{"formula": "α-Al2O3", "sg": "R-3c", "case": "Mg on Al's site, in its lowest form at each charge", "xc": "hybrid DFT (HSE06)", "remark": "not checked against measurements", "relaxation volume ΔV_rel of the +1 charge state, Fermi energy at the valence band edge [Å3]": 7.1, "relaxation volume for q = +1, E_F at the CBM [Å3]": 15.3}
{"formula": "wurtzite aluminum nitride", "case": "interstitial Pd atom, in the lowest-energy configuration along its migration path", "xc": "hybrid DFT (HSE06)", "remark": "not checked against measurements", "relaxation volume ΔV_rel of the 0 charge state [Å3]": 16.9}
{"formula": "baddeleyite (zirconia)", "case": "F–F complex (F_O–F_i), lowest formation energy configuration for each q", "xc": "hybrid DFT (HSE06)", "remark": "not checked against measurements", "relaxation volume ΔV_rel of the 0 charge state [Å3]": 0.1, "rate of change of formation energy with (001) in-plane biaxial tensile strain at charge 0 [meV/%]": 16, "formation energy change per unit tensile strain under [100] uniaxial stress, defect charge 0 [meV/%]": 47}
{"formula": "zinc-blende SiGe", "sg": "No. 216", "case": "P-for-Si substitution, atomically ordered alloy, global-minimum geometry for each charge state q", "xc": "DFT (r2SCAN)", "remark": "the same atoms are lower as another defect; not checked against measurements", "relaxation volume ΔV_rel of the +1 charge state, Fermi energy at the valence band edge [Å3]": -0.6, "relaxation volume for q = +1, E_F at the CBM [Å3]": -3.4, "slope of defect formation energy vs. (001) biaxial tensile strain, charge state +1, Fermi level at VBM [meV/%]": 4, "strain coefficient of the formation energy for uniaxial stress along [110], tension positive, charge state q = +1, E_F = VBM [meV/%]": 2}